1. gas-phase ion-pair formation e⁻ + AlMe2(NiPr2) → AlMe2⁻ + NiPr2⁺ (rearranged) + e⁻: r²SCAN-D4//ωB97X-D3(BJ) (remark: not checked against measurements) thermochemical onset at 0 K 8.21 eV
2. OsBr₂⁻ + Br dissociation channel of electron attachment to an isolated OsBr₃ molecule: B2GP-PLYP-D3(BJ)//ωB97X-D3(BJ) (remark: not checked against measurements) thermochemical onset at 0 K -0.14 eV
3. TiCl⁻ + Br dissociation channel of electron attachment to an isolated TiClBr molecule: CCSD(T)//ωB97X-D3(BJ) (remark: not checked against measurements) thermochemical onset at 0 K 3.21 eV
4. gas-phase DEA channel TiF₂(OH) + e⁻ → TiF₂⁻ + OH: PBE0-D3(BJ)//ωB97X-D3(BJ) (remark: not checked against measurements) thermochemical onset at 0 K 4.21 eV
5. gas-phase electron-impact dissociative ionization GeCl(OH)₂ + e⁻ → OH⁺ + GeCl(OH) + 2e⁻: r²SCAN-D4//ωB97X-D3(BJ) (remark: not checked against measurements) thermochemical onset at 0 K 15.19 eV
6. gas-phase ion-pair formation e⁻ + WO(OMe) → W(OMe)⁺ + O⁻ + e⁻: CCSD(T)//ωB97X-D3(BJ) (remark: not checked against measurements) thermochemical onset at 0 K 13.40 eV
7. reaction PbBr₂(g) + e⁻ → PbBr⁺(g) + Br(g) + 2e⁻: r²SCAN-D4//ωB97X-D3(BJ) (remark: not checked against measurements) thermochemical onset at 0 K 10.35 eV
8. reaction CHClBrI(g) + e⁻ → CHClI⁺(g) + Br(g) + 2e⁻: CCSD(T)//ωB97X-D3(BJ) thermochemical onset at 0 K 10.45 eV
9. gas-phase dissociative electron attachment e⁻ + ZnCl(hmds) → ZnCl + hmds⁻, hmds: bis(trimethylsilyl)amido: r²SCAN-D4//ωB97X-D3(BJ) (remark: not checked against measurements) thermochemical onset at 0 K 1.30 eV
10. gas-phase dissociative electron attachment e⁻ + Me2CO → CH3C(O)CH2 + H⁻, parent molecule: acetone: ωB97M-V//ωB97X-D3(BJ) (remark: not checked against measurements) thermochemical onset at 0 K 3.32 eV
11. Ir(allyl)(g) + e⁻ → Ir(g) + allyl⁻(g): CCSD(T)//ωB97X-D3(BJ) (remark: not checked against measurements; some of this molecule's thresholds have a large triples correction; includes a large, rough spin-orbit shift) thermochemical onset at 0 K 2.80 eV
12. gas-phase dissociative ionization e⁻ + RhCp(C2H4)(CO) → Rh(C2H4)(CO)⁺ + Cp + 2 e⁻: B2GP-PLYP-D3(BJ)//ωB97X-D3(BJ) (remark: not checked against measurements; a ground state's spin is unsure) thermochemical onset at 0 K 11.29 eV